DFT results

Zn2SbTi3O8 in R-3m
functional: DFT-PBEsol
density of states within about 0.4 eV of the Fermi level: 0.352 states/eV per atom

monoclinic TaWS5 in #15
functional: mBEEF
density of states within about 0.4 eV of the Fermi level: 0.494 states/eV per atom

In4NP2Sb in P3m1, P3m1 order with 40% unlike pairs
functional: MS-PBEl
density of states within about 0.4 eV of the Fermi level: 0.110 states/eV per atom

ZrNbCAs in P-3m1, -1.2% biaxial strain in the (10-10) plane
functional: DFT-r2SCAN
density of states within about 0.4 eV of the Fermi level: 0.332 states/eV per atom
energy relative to the unstrained cell: 5.213 meV/atom
mean in-plane stress, positive in tension: -4.633 GPa

CaZn in Cmcm
functional: DFT-HSE06
density of states within about 0.4 eV of the Fermi level: 0.578 states/eV per atom

orthorhombic Al3In4N4P3 in #44
functional: DFT (LDA)
density of states within about 0.4 eV of the Fermi level: 0.066 states/eV per atom

trigonal Ti2WMoCo8 in #156
functional: DFT-r2SCAN
remark: doubtful
density of states within about 0.4 eV of the Fermi level: 1.091 states/eV per atom
spin polarisation near the Fermi level: -35.25 %
largest spin moment on one atom: 1.777 μB

monoclinic WHf3S4Se4 in #8, 33% unlike-species pairs, Cm ordering
functional: DFT-r2SCAN
density of states within about 0.4 eV of the Fermi level: 0.210 states/eV per atom
energy relative to the R3m order: -37.35 meV/atom

trigonal InBi4Se7 in #164, -2% (0001) biaxial strain
functional: DFT (LDA)
remark: doubtful: the average over energy may be far from the value at the Fermi level itself, and can even change the other way
density of states within about 0.4 eV of the Fermi level: 0.233 states/eV per atom

TaMnIrRh in I-4m2
functional: TM
density of states within about 0.4 eV of the Fermi level: 0.799 states/eV per atom
largest spin moment on one atom: 2.867 μB

orthorhombic Ru6Ag6CuNi3 in #42
functional: DFT-HSE06
density of states within about 0.4 eV of the Fermi level: 0.594 states/eV per atom

monoclinic Ti5Co2 in #15, ε_[010] = +2%, uniaxial
functional: DFT-r2SCAN
remark: doubtful: the average over energy may be far from the value at the Fermi level itself, and can even change the other way
density of states within about 0.4 eV of the Fermi level: 0.901 states/eV per atom

triclinic AgSb2Br12 in #2
functional: vdW-DF2
density of states within about 0.4 eV of the Fermi level: 0.940 states/eV per atom

orthorhombic WMo2CrC4 in #44, 67% unlike-species pairs, Imm2 ordering
functional: SCAN+rVV10
density of states within about 0.4 eV of the Fermi level: 0.244 states/eV per atom

tetragonal Zr8CoNiGa2 in #89
functional: v2-sregTM
density of states within about 0.4 eV of the Fermi level: 1.286 states/eV per atom

CaPd6Bi in Cmmm, P4/mmm order
functional: DFT-r2SCAN
density of states within about 0.4 eV of the Fermi level: 0.490 states/eV per atom